{"formula": "amorphous oxide of In and Zn in the atomic ratio 2:1", "case": "In atom (with a share of the trapped electrons; neighbours O at 2.15, 2.23, 2.25 and 2.37 Å; nearest metal In at 3.02 Å; 3.83 Å from the defect) at interstitial H (charge -1; as a hydroxyl; nearest metals In at 2.6 Å, In at 2.8 Å, In at 2.8 Å, In at 2.8 Å and In at 3.2 Å)", "xc": "DFT (r2SCAN)", "remark": "not checked against measurements; a learned potential made the glass; it may ionize in a larger cell; metals trap two of the electrons, and in HSE06 such forms are almost never as stable as charge +1; includes a lasting rearrangement of the glass; without the cell's charged background, about 0.2 eV higher per unit of positive charge; with the core hole its sign may differ", "initial-state indium 1s core-electron binding energy minus its mean value in the film without defects [eV]": 0.57, "initial-state In 1s core-level binding energy shift relative to the same atom in the defect-free structure [eV]": 0.16}
{"formula": "amorphous oxide of In and Ga in the atomic ratio 2:1", "case": "In atom (bonded to 5 O; to 6 O without the defect; 2.47 Å from the defect) at an O vacancy (charge +2; the missing O was bonded to 4 In; nearest metals In at 2.3 Å, In at 2.3 Å, In at 2.5 Å, In at 2.7 Å and Ga at 3.8 Å)", "xc": "DFT (r2SCAN)", "remark": "not checked against measurements; a learned potential made the glass; without the cell's charged background, about 0.2 eV higher per unit of positive charge; with the core hole its sign may differ", "initial-state indium 1s core-electron binding energy minus its mean value in the film without defects [eV]": -0.13, "initial-state In 1s core-level binding energy shift relative to the same atom in the defect-free structure [eV]": -0.19}